Computed values

Crystal & Symmetry & System & Theory & Result \\
\hline
Na$_{2}$SrP$_{4}$O$_{12}$ & P4/nbm, no. 125 & - & r2SCAN & electron–LO-phonon coupling constant α$_{e}$ 3.23; polaron binding energy E$_{pol}$ (electron) 176 meV; electron polaron mass 1.0 m_0; hole Fröhlich coupling constant 6.64; effective LO phonon energy ħω_LO 52 meV \\
cesium cobalt trichloride & P6$_{3}$/mmc, no. 194 & 300 K & r2SCAN+U+rVV10 & median mean free path of heat-carrying phonons 8.6 nm; median velocity of the phonons responsible for heat conduction 2.1 km s⁻¹; median heat-carrier lifetime 4.3 ps \\
Rb2USi4O12 & P-1 & - & r2SCAN & Rb RMS displacement per axis at 0 K 0.060 Å; U RMS displacement per axis at 0 K 0.030 Å; Si RMS displacement per axis at 0 K 0.043 Å; O RMS displacement per axis at 0 K 0.064 Å \\
AgBi$_{2}$Se$_{3}$Cl & P2$_{1}$/m, no. 11 & mobile electrons & HSE06 + spin-orbit coupling & thermopower S with 1e+18 carriers/cm³ at 900 K -196 μV/K; thermopower S with 1e+19 carriers/cm³ at 900 K -401 μV/K; thermopower S with 1e+20 carriers/cm³ at 900 K -233 μV/K; thermopower S with 1e+21 carriers/cm³ at 900 K -80 μV/K \\
pyrochlore yttrium dititanate & - & inner-shell 2p electrons of Ti atoms, reference: titanium, in space group 194 & r2SCAN & binding energy with respect to the top of the valence band 455.35 eV; XPS chemical shift 1.55 eV; core-level shift in the initial-state approximation -0.25 eV; relaxation contribution to the binding energy shift 1.80 eV \\
ZnGe(PO$_{4}$)$_{2}$ & C2/m, no. 12 & - & r2SCAN & heat capacity per unit mass at constant volume and 298 K 0.581 J/(g K) \\
GaCrGeO$_{6}$ & P4$_{2}$nm, no. 102 & 600 K & r2SCAN+U & ω at 50% κ$_{ph}$ accumulation 104 1/cm; ω at 90% κ$_{ph}$ accumulation 269 1/cm \\
MgSnTe$_{2}$ & P3m1, no. 156 & 300 K & r2SCAN+rVV10 & lattice thermal conductivity 2.0 W/(m K); lattice thermal conductivity κ$_{pure}$ of isotopically pure material 2.1 W/(m K); κ$_{ph}$ with boundary scattering for 100 nm grains 1.4 W/(m K); thermal diffusivity α (lattice only) 1.7 mm²/s; volumetric heat capacity at constant volume 1.18 MJ/(m³ K); heat-capacity-weighted mean anharmonic linewidth relative to frequency (%) 1.6 \\